RuO4 adsorbed on TiN(111), with a full layer of O in the places of the next N, coverage 1.08 per nm², intact | r2SCAN+rVV10 (remark: an idealized termination; a bond of the surface opens) | length of the shortest adsorbate-to-surface O-Ti bond: 1.73 Å | largest adsorption-induced change in Ru-O bond length: 0.275 Å
O$_{2}$ adsorbed on the clean C54 TiSi$_{2}$(001) surface, not dissociated, surface concentration 0.64E14 cm-2 | rev-vdW-DF2 (remark: the thin slab distorts; the surface is metastable, as it has a lower form; at best metastable, as a reacted form is lower in r2SCAN+rVV10) | length of the shortest adsorbate-to-surface O-Ti bond: 1.90 Å
H$_{2}$O$_{2}$ over chlorinated rutile TiO$_{2}$(110) bearing Cl at 2.6 nm⁻² in terminal and 2.6 nm⁻² in bridging sites, not dissociated, surface concentration 0.87E14 cm-2 | r2SCAN+rVV10 (remark: at best metastable, as a reacted form is lower in r2SCAN+rVV10) | length of the shortest adsorbate-to-surface O-Ti bond: 2.35 Å | smallest H-acceptor separation among adsorbate-donated O-H···Cl hydrogen bonds: 2.39 Å | largest adsorption-induced change in O-H bond length: 0.015 Å | largest Δd(O-O) on adsorption: 0.006 Å